First-principles data

Mo0.75W0.25Se2/HfSSe vdW heterojunction by r2SCAN+rVV10 with HSE06 band edges (remark: this method failed a lab check: barrier for holes) -> valence band discontinuity ΔE_v (positive if higher in HfSSe) -0.637 eV
(100)-oriented Ti3GeO8 surface in P2/m by r2SCAN meta-GGA -> surface formation energy 0.94 J/m²
WSSe/ZnPS3 vdW heterojunction by HSE06 with r2SCAN's spin-orbit shift -> calculated E_g(ZnPS3) 3.43 eV, calculated E_g(WSSe) 1.90 eV
CuScO2(10-10) [P6_3/mmc] covered by HfS2(0001) [P-3m1] by r2SCAN+rVV10 with HSE06 band edges -> valence band discontinuity ΔE_v (positive if higher in HfS2) -1.03 eV, conduction band discontinuity ΔE_c (positive if higher in HfS2) -2.84 eV